{"compound": "WSi2", "space_group": "I4/mmm", "system": "randomly placed interstitial N atoms, 5.8 per 100 lattice sites", "method": "DFT (PBEsol)", "density [g/cm³]": 9.67, "volume dilatation referred to a perfect lattice of as many sites (uncertain by no less than 0.5 percentage points) [%]": 4.0}
{"compound": "amorphous In-Ga-Zn-O (In:Ga:Zn = 4:1:1)", "system": "O atom (bonded to 2 In, 1 Ga and 1 Zn; 2.96 Å from the defect) at an O vacancy holding one H (charge +1; as H on metal; the missing O was bonded to 1 In and 2 Ga; nearest metals Ga at 1.8 Å, In at 2.3 Å, Ga at 2.7 Å, In at 3.6 Å and In at 3.6 Å)", "method": "HSE06 on r2SCAN geometries", "remark": "such values missed their lab check; a learned potential made the glass; the sign means little, as η is near 1", "¹⁷O quadrupole coupling constant (C_Q) [MHz]": 2.41}
{"compound": "the gas-phase dissociation IrOBr → IrO + Br", "method": "CCSD(T)//ωB97X-D3(BJ)", "remark": "not checked against measurements; some of this molecule's thresholds have a large triples correction; spin-contaminated; a ground state's spin is unsure", "bond dissociation energy (BDE) at 0 K [eV]": 3.70}
{"compound": "Ti-decorated Σ5 (310)[001] symmetric tilt GB in face-centred cubic Cu", "system": "replacing Cu, 1.24 solute atoms per nm²", "method": "PBEsol + Landauer transport", "remark": "the same calculation in r2SCAN missed its lab check on pure metals' clean boundaries; may not be converged; its magnetic state is unsure", "increase in resistance-area product over the clean boundary [fΩ m²]": 0.155, "resistance–area product (RA) [fΩ m²]": 0.306, "mean electron reflection probability [%]": 26.0, "Landauer conductance per unit area [×10¹⁵ S/m²]": 0.8499}